Simulation summary

Calculations on the transition state for diffusion of B into the stepped Mo(321) surface (1.8 B atoms/nm², between its most stable site on the surface and that up to 2.15 Å deep) with rev-vdW-DF2 yield a height of B above the clean surface's top atoms of -1.25 Å, a distance from B to the nearest Mo of 2.05 Å and a Bader charge of B of -0.73 e.